Q: What does r2SCAN+rVV10 give for the neutral Sb vacancy (V_Sb) in filled skutterudite BaFe₄Sb₁₂ (34-atom cell) (remark: doubtful)?
A: The DOS near E_F (about ±0.4 eV) is 0.459 states/eV per atom, the spin polarization P close to the Fermi level is -12.54 %, the total magnetic moment per cell is 6.037 μB and the max. atomic spin moment m_s is 2.371 μB.

Q: What does r2SCAN+rVV10 give for Au on the Ru site (Au_Ru) (8-fold site) in NbRu₂RhAl₂ (P4mm, tetragonal) (1 in 8)?
A: The DOS near E_F (about ±0.4 eV) is 0.447 states/eV per atom.

Q: What does r²SCAN give for a neutral Rh-on-Zn antisite in MgRh4ZnGa2 (P4/mmm) (32-atom cell)?
A: The DOS near E_F (about ±0.4 eV) is 0.395 states/eV per atom.

Task: estimate the r²SCAN result for S on the Cl site (S_Cl) (site 4 of 4) in W₂NCl₈ (P-1, triclinic) (1 in 24) (remark: doubtful: the average over energy may be far from the value at the Fermi level itself, and can even change the other way).
Answer: DOS near E_F (about ±0.4 eV) 0.386 states/eV per atom